According to HSE06, a W–La defect pair (W_{Hf}–La_{Hf}) in monoclinic HfO2 (charge -2, spin 3/2, about C1 symmetry, nucleus: Hf with 7 O at 2.06 to 2.19 Å, 3.2 Å from the atom with the most spin) (remark: hardly checked against measurements for such a metal; the isotropic part lacks core polarization) has a smallest-magnitude principal value of the ¹⁷⁷Hf hyperfine tensor of 7.25 MHz, a principal component of A(¹⁷⁷Hf) with the second-largest magnitude of 7.54 MHz and a ¹⁷⁷Hf principal hyperfine coupling constant (largest in magnitude) of 7.78 MHz.